Computed values

Q: What does optB88-vdW give for diamond cubic elemental silicon (remark: the same as without the splitting, since it has no polar mode)?
A: The highest phonon at Γ with LO-TO splitting is 503 cm⁻¹.
Experimentally, it has a zone-centre LO phonon of 520 cm⁻¹ (single crystal, wafer substrate, Raman).

Q: What does PBEsol, harmonic, on the crystal relaxed again in that give for delafossite LaCuO2 (space group R-3m)?
A: The highest phonon at Γ with LO-TO splitting is 695 cm⁻¹.

Q: What does revPBE give for Ru₂Si₂U (space group #139) (remark: the same as without the splitting, since it is a metal in revPBE)?
A: The highest phonon at Γ with LO-TO splitting is 429 cm⁻¹.

Task: estimate the DFT (PBEsol) result for silver tungsten oxide (space group #34).
Answer: highest phonon at Γ with LO-TO splitting 870 cm⁻¹

Task: estimate the optB88-vdW result for rock-salt europium(II) selenide (remark: the same as without the splitting, since it is a metal in optB88-vdW).
Answer: highest phonon at Γ with LO-TO splitting 140 cm⁻¹
Measurements on EuSe (Fm-3m) find a zone-centre LO phonon of 176 cm⁻¹ (cubic, 4.2 K, Raman scattering).

Q: What does r2SCAN, harmonic give for hcp magnesium metal (space group #194) (remark: the same as without the splitting, since it has no polar mode)?
A: The highest phonon at Γ with LO-TO splitting is 264 cm⁻¹.

Q: What does r2SCAN0 give for dimercury dichloride (space group #139)?
A: The highest phonon at Γ with LO-TO splitting is 297 cm⁻¹.

Task: estimate the HSEsol result for rock-salt strontium sulphide.
Answer: highest phonon at Γ with LO-TO splitting 293 cm⁻¹ and LO phonon at Γ 293 cm⁻¹
Experimentally, it has a zone-centre LO phonon of 282 cm⁻¹.